At the r2SCAN+rVV10//rev-vdW-DF2 level, SiH3SiHSiH3 adsorbed on F-precovered (15.7 nm⁻²) Si-terminated TaSi2(10-12) (surface cell area 1.53 nm²) (remark: the same calculation in rev-vdW-DF2 missed its lab check on clean surfaces; the surface itself rearranges; the layer rearranges into a lower form than its reference; the search may have missed a lower arrangement of the layer; may include a further rebuilding of the surface) shows a ΔEf [SiH4(g)/H2(g) reference] of 0.18 eV.

At the RPBE//rev-vdW-DF2 level, Ti(CH3CH(CH3)O)3(CH3C(CH3)O) adsorbed on Si/Ti-terminated Ti5Si3(0001) (remark: the same calculation in rev-vdW-DF2 missed its lab check; the program warned about an electronic state) shows a formation energy ΔEf with respect to solid titanium and gaseous CH4, H2O and H2 of 7.02 eV.

According to DFT-r2SCAN, an oxygen vacancy (V_O) in the vicinity of the β-Ga2O3(-201)/amorphous Al2O3 interface (3.7 Å into the amorphous Al2O3 from interface 1, at a site bonded to 3 Al, Fermi level at the VBM of β-Ga2O3, against O2 molecules) (remark: one site in one model; not checked against measurements) has an E_form(q = +1) of 3.74 eV and an E_form(q = 0) of 7.02 eV.

At the HISS level, a Ga vacancy near the interface of HfO2 on GaAs(110) (5.0 Å into the GaAs from interface 2, the lower (110) face of GaAs against HfO2, at a site bonded to 4 As, Fermi level at the VBM of GaAs, against α-Ga) (remark: one site in one model; a broken-symmetry spin state; a hybrid's energy for a metal is a doubtful reference; not checked against measurements) shows an E_form(q = -1) of 4.77 eV.

At the DFT-r2SCAN level, a single silicon vacancy near the boundary between SiO2 and (110) Si0.75Ge0.25 epitaxially strained to Si (in Si0.75Ge0.25, 8.7 Å off interface 1, site with 3 Ge and 1 Si bonds, EF − E_VBM(Si0.75Ge0.25) = 0, Si as reservoir) (remark: one site in one model; not checked against measurements) shows an E_form(q = +2) of 3.91 eV, an E_form(q = 0) of 3.19 eV, an E_form(q = -1) of 3.53 eV, an E_form(q = -2) of 4.16 eV and an E_form(q = -3) of 5.12 eV.

According to rev-vdW-DF2, Al(CH3)Cl adsorbed on Al/Cu-terminated η2-CuAl(001) (axes b < c < a) (remark: this method missed its lab check) has a formation energy ΔEf with respect to solid aluminum and gaseous CH4, HCl and H2 of -1.59 eV.

According to DFT-HSE06, Ga_Si near the SiO2/Al0.25Ga0.75N polar-face interfaces (2.3 Å into the amorphous SiO2 from interface 1, the metal face, (0001), of Al0.25Ga0.75N against SiO2, at a site bonded to 4 O, Fermi level at the VBM of Al0.25Ga0.75N, against α-Ga and Si) (remark: one site in one model; includes a wider rearrangement of the stack; a hybrid's energy for a metal is a doubtful reference; not checked against measurements) has an E_form(q = 0) of 5.57 eV.

At the RPBE//rev-vdW-DF2 level, SiHCl2 adsorbed at Ni/Si-terminated NiSi(111) with 0.6 nm⁻² of pre-adsorbed iPr-dad (1.54 nm² cell, iPr-dad: 1,4-diisopropyl-1,4-diazabutadiene) (remark: the same calculation in rev-vdW-DF2 missed its lab check on clean surfaces) shows a formation energy relative to HCl(g), SiH4(g) and H2(g) of -1.92 eV.

At the HISS level, a single arsenic vacancy near the interface of fully strained In0.5Al0.5As on (001)-oriented In0.5Ga0.5As (6.6 Å into the In0.5Ga0.5As from interface 1, at a site bonded to 2 Ga + 2 In, Fermi level at the VBM of In0.5Ga0.5As, against grey As) (remark: one site in one model; the defect moves or rebonds away from this site; not converged with the cell's size; not checked against measurements) shows an E_form(q = -3) of 6.81 eV.

According to DFT-r2SCAN, a Si vacancy defect near the (111) Si/SiO2 interface (Si side of interface 1, depth 8.0 Å, site with 4 Si neighbors, EF = E_VBM of Si, Si reference) (remark: one site in one model; not checked against measurements) has an E_form(q = +2) of 4.31 eV, an E_form(q = +1) of 4.01 eV, an E_form(q = 0) of 3.88 eV and an E_form(q = -2) of 5.11 eV.

At the rev-vdW-DF2 level, Ta(NH3)Cp(CO)3 adsorbed on N-terminated ε-TaN(10-11) (remark: this method missed its lab check; some starts fell apart, so it may be short-lived) shows an E_form (ref. Ta(s), CH4(g), H2O(g), NH3(g), H2(g)) of 5.81 eV.

At the RPBE//rev-vdW-DF2 level, adsorbed cyclo-CCH2CHCHCCH2CHCH on the (100) surface of rhodium (remark: the same calculation in rev-vdW-DF2 missed its lab check) shows a ΔEf [CH4(g)/H2(g) reference] of 9.72 eV.

According to DFT-r2SCAN, an interstitial H atom near the interface of a HfSiO4 layer on Si(001) (0.2 Å into the amorphous HfSiO4 from interface 1, the upper (001) face of Si against HfSiO4, bonded to 1 Hf + 1 Si at charge +1, bonded to 1 Si at charge -1, Fermi level at the VBM of Si, against H2 molecules) (remark: one site in one model; includes a wider rearrangement of the stack; not converged with the cell's size; not checked against measurements) has an E_form(q = +1) of -0.66 eV.

At the RPBE//rev-vdW-DF2 level, O adatom on Mo(110) precovered with 5.3 I atoms per nm² (surface cell area 1.12 nm²) (remark: the same calculation in rev-vdW-DF2 missed its lab check on clean surfaces) shows a ΔEf [H2O(g)/H2(g) reference] of -1.01 eV and a change in adsorption energy relative to the clean surface (positive = weaker binding) of 0.40 eV.

According to r2SCAN+rVV10//rev-vdW-DF2, atomic H on Al-terminated Al3Ti(110) with 17.1 Al per nm² preadsorbed (surface cell area 1.4 nm²) (remark: the same calculation in rev-vdW-DF2 missed its lab check on clean surfaces) has a formation energy relative to H2(g) of -0.02 eV and a change in adsorption energy relative to the clean surface (positive = weaker binding) of 0.16 eV.

At the r2SCAN+rVV10//rev-vdW-DF2 level, CH3O adsorbed on Ir(211) precovered with 9.1 CO per nm² (1.09 nm² cell) (remark: the same calculation in rev-vdW-DF2 missed its lab check on clean surfaces) shows a formation energy relative to CH4(g), H2O(g) and H2(g) of 1.40 eV and a change in adsorption energy relative to the clean surface (positive = weaker binding) of 1.19 eV.